Calculated properties

Formula & Symmetry & System & lab value & Method & Remark & Surface energy [J/m²] \\
\hline
antifluorite Mg$_2$Ge & - & (111) surface, 11.0 Å slab & - & WC & doubtful: it includes the strain energy of another functional's geometry & 0.6 \\
L12 Fe$_3$Ge & - & (111) surface, 8.3 Å slab & - & DFT-PBE & doubtful: it includes the strain energy of another functional's geometry & 1.5 \\
D022 VNi$_3$ & - & (100) surface, 7.0 Å slab & - & PET-OMat-S (machine-learned potential) & - & 2.7 \\
InGa$_2$As$_3$ & No. 119 & (100) surface, 6.2 Å slab & - & RPBE & doubtful: it includes the strain energy of another functional's geometry & 0.5 \\
alpha-CdSO4 & Pmn21 & (100) surface, 16.3 Å film & - & SevenNet-0 (machine-learned potential) & - & 0.3 \\
HfTiO4 & P-421m & (100) surface, 9.5 Å film & - & DFT-PBE & - & 0.8 \\
TiSiC$_2$ & No. 186 & (10$\bar{1}$0) surface, 5.6 Å slab & - & DFT-PBE & doubtful: it includes the strain energy of another functional's geometry & 1.8 \\
Cu & Fm-3m & (110) surface, 6.3 Å film & Cu (Fm-3m): mean surface energy = 1.725 J/m² (crystal-vapour) & DFT-PBEsol & - & 1.9 \\